DFT results

| Formula | Symmetry | Theory | Result |
|---|---|---|---|
| AsPPt | No. 198 | r²SCAN+rVV10 | m*e along the lightest axis 0.20 mₑ; m*e along the heaviest axis 0.20 mₑ; energy separation to the next conduction band at the CBM 0.00 eV; minimum energy separation to the next conduction band for states near the CBM 0.00 eV; magnitude of the exchange splitting of the conduction band edge 0.00 eV; effective hole mass mh* along the direction of smallest mass 0.23 mₑ |
| SSe2 | No. 13 | DFT (r2SCAN) | m*e along the lightest axis 0.21 mₑ; m*e along the heaviest axis 4.97 mₑ; energy separation to the next conduction band at the CBM 0.52 eV; minimum energy separation to the next conduction band for states near the CBM 0.34 eV; magnitude of the exchange splitting of the conduction band edge 0.00 eV; effective hole mass mh* along the direction of smallest mass 0.78 mₑ |
| AlB6O18Sr6Y | No. 148 | DFT (r2SCAN) | m*e along the lightest axis 0.53 mₑ; m*e along the heaviest axis 0.54 mₑ; electron density-of-states effective mass 0.53 mₑ; energy separation to the next conduction band at the CBM 0.51 eV; minimum energy separation to the next conduction band for states near the CBM 0.43 eV; magnitude of the exchange splitting of the conduction band edge 0.00 eV |
| ScAsSe2S | P63/m | r²SCAN+rVV10 | m*e along the lightest axis 0.21 mₑ; m*e along the heaviest axis 5.15 mₑ; energy separation to the next conduction band at the CBM 0.06 eV; minimum energy separation to the next conduction band for states near the CBM 0.00 eV; magnitude of the exchange splitting of the conduction band edge 0.00 eV; effective hole mass mh* along the direction of smallest mass 0.44 mₑ |
| AsInLiPZn | No. 25 | DFT (r2SCAN) | m*e along the lightest axis 0.08 mₑ; m*e along the heaviest axis 0.11 mₑ; electron density-of-states effective mass 0.09 mₑ; energy separation to the next conduction band at the CBM 0.74 eV; minimum energy separation to the next conduction band for states near the CBM 0.67 eV; magnitude of the exchange splitting of the conduction band edge 0.00 eV |